First-principles data

Formula & Symmetry & System & Theory & Result \\
\hline
tetragonal Ni$_2$PtSc$_3$ & #123 & Zr dopant on a Sc site (Zr$_\text{Sc}$) (8-fold site), 1 of 12 replaced & DFT (r2SCAN) & lattice constant a 3.212 Å; lattice constant c 9.537 Å; mean distance from the doped site to its 8 nearest neighbours 2.711 Å; change in volume per atom 0.443 % \\
pyrochlore La$_2$O$_7$Zr$_2$ & - & Ru dopant on a Zr site (Ru$_\text{Zr}$), 1 of 8 replaced & hybrid DFT (HSE06) & lattice constant a 10.74 Å; mean distance from the doped site to its 6 nearest neighbours 2.018 Å; change in volume per atom -1.120 % \\